Within DFT-PBEsol, Al3Cu3Ir2 (P-62m) is found to have a min. optical phonon freq. at Γ (imag. as negative) of 79.02 1/cm, a ρ_ph(300 K) in the ab plane of 12.34 μΩ-cm, a phonon-limited electrical resistivity ρ_c at room temperature of 14.59 μΩ-cm, an electron-phonon mass enhancement parameter λ of 0.285 and an electron mean free path λ (300 K) of 11.45 nm.

Within DFT-PBEsol, AsBiO6Sr (P312) is found to have a min. optical phonon freq. at Γ (imag. as negative) of 107.2 1/cm, a mean clamped-ion dielectric constant of 4.225, a n_∞ (orientational average) of 2.055 and a n_e − n_o of -0.368.